First-principles data

According to r²SCAN+rVV10, the (11-20) surface of Al4P2AsSb (space group P3m1) (8.0 Å film) has a surface energy of 0.79 J/m2.